When a two-dimensional (2D) nanosheet of InSb2Te4 (2L, θ = 180°, Te atop Te) is calculated with rev-vdW-DF2, the workfunction is 4.8 eV.
We ran v2-sregTM on Ti2AgAu (P2/m, monoclinic) ((2,2) superlattice) and found that its mean density of states in a window of roughly ±0.4 eV centred on EF is 0.887 states/eV per atom, its spin polarisation in the vicinity of the Fermi level is 17.42 % and its maximum local spin moment is 0.839 μB.
When MgHfZrIn (Pmma, orthorhombic) ((1,1) superlattice) is calculated with PET-OMAD-S (machine-learned potential), the average volume per atom is 21 Å^3/atom.
We ran PBEsol on Fe2RbSe2 (I4/mmm, tetragonal) and found that its mean density of states in a window of roughly ±0.4 eV centred on EF is 0.652 states/eV per atom, its spin polarisation in the vicinity of the Fermi level is 14.41 % and its maximum local spin moment is 2.718 μB.
When LaVN2 (P4/mmm, tetragonal) is calculated with r²SCAN, the crystallographic density Dx is 6.635 g cm⁻³, the mean nearest-neighbour distance is 2.134 Å, the unit-cell edge length a is 3.931 Å, the c lattice constant is 3.528 Å and the mean V–neighbor distance (4 nearest neighbors) is 1.965 Å.
We ran MS0 on LiYbAg2SbP (P-3m1, trigonal) ((2,2) superlattice) and found that its mean density of states in a window of roughly ±0.4 eV centred on EF is 0.153 states/eV per atom.
We ran HSE06 on Al2SSe2 (I41md, tetragonal) and found that its energy at which optical absorption first reaches 10 per micrometre is 4.981 eV, its reflectivity R(λ = 589 nm) is 13.81 %, its refractive index n (λ = 589 nm) is 2.183, its extinction coefficient k at 589 nm is 0.000, its refractive index n (λ = 193 nm) is 2.794 and its extinction coefficient k at 193 nm is 1.677.
When MgAl2Se4 (P-42m, tetragonal) is calculated with TM, the effective mass of electrons is 0.23 m_e.
We ran PBEsol on Al2S2Te (I41md, tetragonal) and found that its transverse sound velocity vt of the polycrystalline aggregate is 2.474 km s⁻¹ and its ΘD (elastic) is 279.0 K.
When Ti2In (Cmcm, orthorhombic) is calculated with TM (remark: doubtful: it includes the strain energy of another functional's geometry), the ΔHf is -0.2 eV atom⁻¹.
We ran HSE06+D3(BJ) on HfVSe2S2 (P-3m1) (2 + 2 superlattice) and found that its magnetic moment is 0.2 Bohr magnetons per atom.
We ran r²SCAN on BeCu2SiSe2S2 (Pm, monoclinic) ((2,2) superlattice) and found that its ΔHf is -0.5 eV atom⁻¹.